PBEsol run on Cr3Ge (#223), Mg substituting for Ge, site fraction 1/8 finished: substitution energy = 2.7 eV
r2SCAN run on TaNi6Zn (#123), neutral Ni monovacancy (next to 8 Ni, 2 Ta and 2 Zn), simulation box of 32 atoms finished: electronic density of states near the Fermi level (within about 0.4 eV) = 0.749 states/eV per atom
N12 run on Rb2PdH2 (#139) finished: average volume per atom = 24 A^3/atom
Stillinger-Weber (force field) run on CdZn4SeS3Te (#5) finished: bulk modulus B0 = 80 GPa
DD-PBE0 run on CsVCl6 (#216), Ge substituting for vanadium, site fraction 1/4 finished: computed largest eigenvalue gap in the neighborhood of the Fermi level = 1.637 eV, net magnetic moment of the simulation cell (spin only) = 1 μ_B, largest on-site spin moment = 0.128 μ_B
r2SCAN run on Pd4Te (P-421c), (110) surface, 3.8 Å film finished: nearest-neighbor distance averaged over all atoms = 2.562 angstrom, height difference between the highest and lowest nuclei in the film = 2.530 angstrom, smallest interatomic separation = 2.553 angstrom
HSE06 run on BaAgCuSb2, (100) film, about 7 Å thick (on the ordered crystal's own axes), with Li for the outermost Cu finished: electronic density of states near the Fermi level (within about 0.2 eV) = 0.337 states/eV per atom
r2SCAN run on YF3 (P-3c1) finished: unit-cell parameter a = 6.765 angstrom, lattice constant c = 6.951 angstrom
AM05 run on Pb2AlNbO6 (Fm-3m), Sn substituting for Pb, 1 in 8 finished: computed largest eigenvalue gap in the neighborhood of the Fermi level = 2.014 eV, computed HOMO-LUMO energy gap ΔEHL = 2.014 eV
r2SCAN run on NbWMo3(100) surface (#107), 7.9 Å thick film finished: E_vac − EF = 3.9 eV
BEEF-vdW run on HfZr5N5 (#12) (remark: doubtful: it includes the strain energy of another functional's geometry) finished: formation energy = -1.6 eV/atom
r2SCAN run on CaAu4Al8Si (#99), neutral antisite Au on the Al sublattice (site 1 of 4), simulation box of 28 atoms finished: electronic density of states near the Fermi level (within about 0.4 eV) = 0.270 states/eV per atom
r2SCAN run on V4Cu3Ni (Fmm2) finished: computed Eg = 0.0 eV
PBEsol run on Sr2Ir2InSi (P4mm), Ba substituting for Sr (9-fold site), 1 in 8 finished: substitution energy = 0.2 eV
r2SCAN run on La3Ni2Si3 (#63) finished: formation energy = -0.7 eV/atom
HSE06 run on MgPt2In(100) surface (#139), 10.4 Å thick film finished: electronic density of states near the Fermi level (within about 0.2 eV) = 0.324 states/eV per atom
SevenNet-l3i5 (machine-learned potential) run on ZrCu2Sn (#194), Sc substituting for Zr, site fraction 1/8 finished: substitution energy = -0.4 eV
optB88-vdW run on Ga4AlN2P3, film, in (11-20) orientation,, slab thickness of about 7 Å, indexed in the ordered cell, P atoms nearest the surface replaced with Sb finished: E_vac − E_CBM = 4.0 eV
HSE06 run on YTaAl(100) surface (#129), 4.1 Å thick film finished: computed Eg = 0.0 eV
HSE06 run on YAlN2 (#115), neutral antisite Al on the Y sublattice, simulation box of 32 atoms finished: computed largest eigenvalue gap in the neighborhood of the Fermi level = 2.413 eV, computed HOMO-LUMO energy gap ΔEHL = 2.413 eV
LDA run on sulphotsumoite (Bi3Te2S), Cd substituting for Bi (next to 3 Bi), site fraction 1/18 (remark: doubtful) finished: net magnetic moment of the simulation cell (spin only) = 0.001 μ_B, largest on-site spin moment = 0.000 μ_B
PBEsol run on MgPbSSe (P-6m2), Te substituting for S (next to 6 Mg), 1 in 8 finished: computed largest eigenvalue gap in the neighborhood of the Fermi level = 0.641 eV, computed HOMO-LUMO energy gap ΔEHL = 0.641 eV
sX-LDA run on MnBiS2Cl (#62), neutral antisite S on the Bi sublattice, simulation box of 40 atoms (remark: not the ground state) finished: largest on-site spin moment = 4.691 μ_B
SevenNet-l3i5 (machine-learned potential) run on SnMoSe4, Br substituting for Se (next to 2 Mo and 1 Sn) in a sheet, site fraction 1/24 finished: substitution energy = -0.2 eV
HSE06 run on CsRbAgSb (#11), neutral interstitial Ag, simulation box of 32 atoms (remark: doubtful: the cell, or its vacuum, may be too small for this result) finished: computed largest eigenvalue gap in the neighborhood of the Fermi level = 1.353 eV
PBEsol run on Rh3Ni2CuAl6(001) surface (#12), 18.7 Å thick film finished: E_vac − EF = 4.8 eV
HSE12s run on W5Mo3 (P4/mmm), (110) surface, 11.1 Å film finished: E_vac − EF = 4.8 eV
MS-PBEl run on Cu3Sn(100) surface (#139), 9.6 Å thick film (remark: doubtful: it includes the strain energy of another functional's geometry) finished: surface energy σ = 1.1 J m⁻²
r2SCAN run on LaZnPO (P4/nmm), (100) surface, 6.0 Å film finished: surface energy σ = 1.1 J m⁻²
HSEsol run on copper aluminium diselenide (CuAlSe2) (#160), (11-20) facet, 7.9 Å thick film finished: computed Eg = 2.0 eV [expt.: bulk CuAlSe2 (chalcopyrite, I-42d): band gap = 2.7 eV (298 K)]
PET-OMat-S (machine-learned potential) run on LiDySe2 (#166), neutral Li monovacancy, 28-atom supercell, elemental reference states finished: defect formation enthalpy ΔHf = 2.6 eV
PBEsol run on ZrCu2Si2 (I4/mmm), (100) surface, 7.4 Å film finished: E_vac − EF = 4.7 eV